First-principles data

Crystal  Symmetry  System  Theory  Remark  Work function Φ [eV]  expt.
AlB2-type ZrB2  P6/mmm  (10-11) surface, 6.5 Å film  HSE06 hybrid DFT  -  4.0  ZrB2 (P6/mmm): work function 3.67 eV (extrapolated to 0 K; increases linearly with temperature, thermionic emission)
CuMoZr2(110)  P4/mmm, #123  7.1 Å film  r2SCAN meta-GGA  -  4.2  -
InNbTi2(110)  Fm-3m, #225  6.9 Å film  DFT-LDA  -  4.2  -
CuAuPd4  -  (110)-cut slab, about 12 Å thick  r2SCAN meta-GGA  -  5.2  -
Heusler NbCo2Al  Fm-3m  (110) surface, 4.2 Å film  SOGGA  -  4.4  -
VTiAs(101)  P4/nmm, #129  9.5 Å film  DFT (PBEsol)  -  3.3  -
Ni5Pt6Mo  -  (001)-cut slab, about 11 Å thick ({110} on the underlying tetragonal axes), with Pd for the outermost Ni  optPBE-vdW  -  5.3  -
Cu2RhSc3(10-10)  P-3m1, #164  11.8 Å film  DFT (PBEsol)  -  3.4  -
Ru6V5Mg  -  (001)-cut slab, about 13 Å thick ({110} on the underlying cubic axes), with Os for the outermost Ru  vdW-DF3-opt1  -  5.2  -
Al3Cu4W  -  (110)-cut slab, about 8 Å thick  optB86b-vdW  -  4.6  -
CoFe2Mn(11-20)  P-6m2, #187  7.3 Å film  r2SCAN meta-GGA  doubtful  3.9  -
NiIrCaP2(100)  I-4m2, #119  9.9 Å film  DFT-LDA  -  4.2  -
Al2Nb3C(001)  P4132, #213  5.3 Å film  DFT-LDA  -  4.1  -
GaCo2Ge2(0001)  P-3m1, #164  14.1 Å film  rMS-RPBEl  -  4.6  -
AlCo3Sc2  -  (10-10)-cut slab, about 9 Å thick (on the ordered crystal's own axes), with Ni for the outermost Co  r2SCAN meta-GGA  doubtful  3.5  -
CuTiGeSi(100)  P4/nmm, #129  7.2 Å film  r²SCAN+rVV10  -  4.6  -
SnZn2AuSr(100)  I4mm, #107  8.9 Å film  HSE06 hybrid DFT  doubtful  3.2  -
NiBaSi(001)  Cmce, #64  7.5 Å film  DFT (PBEsol)  -  4.0  -
LaNiAl4Ge2  R-3m  (10-10) surface, 5.9 Å film  r²SCAN+rVV10  -  4.1  -
GaInZn  -  (001)-cut slab, about 12 Å thick (on the ordered crystal's own axes), with Pb for the outermost Ga  HSE06 hybrid DFT  -  3.9  -
Ru2GeSn(110)  P4/mmm, #123  8.7 Å film  r2SCAN meta-GGA  -  4.7  -
AlNi4Fe(100)  C2/m, #12  15.2 Å film  r2SCAN meta-GGA  -  4.4  -
Rb2CrCl4  I4/mmm  (100) surface, 7.4 Å film  DFT (PBEsol)  -  3.3  -
CuPd7P2(100)  I4/mmm, #139  7.8 Å film  HSE06 hybrid DFT  -  4.7  -
Fe4NbB2  -  (100)-cut slab, about 8 Å thick (on the ordered crystal's own axes), with Ru for the outermost Fe  r2SCAN meta-GGA  doubtful: the cells may be in different spin or electronic states, so their differences needn't come from the stated change  4.8  -
RhSc6As2(10-10)  P-62m, #189  12.7 Å film  DFT (PBEsol)  -  3.0  -
GaAuTi4C2(11-20)  P-6m2, #187  6.1 Å film  r2SCAN meta-GGA  -  3.4  -
In2AuPt2La3Mg(110)  Amm2, #38  8.0 Å film  HSE06 hybrid DFT  -  3.1  -
MgNi2In4  R-3m  (10-11) surface, 11.1 Å film  r2SCAN meta-GGA  -  3.9  -
NbTiSe  P4/nmm, #129  free-standing 2D crystal, 1 layer  DFT-LDA  -  4.5  -
Fe4Pt2Pd2Ni  C2/m  (100) surface, 21.5 Å film  DFT (PBEsol)  -  4.6  -
AgCo2Ru(11-20)  P3m1, #156  6.6 Å film  r2SCAN meta-GGA  -  4.4  -